Computed values

r²SCAN gives trigonal CsLa$_3$Hf$_4$Sb$_2$Te$_2$O$_{24}$ (P$\bar{3}$, no. 147) a bulk modulus B of 89 GPa.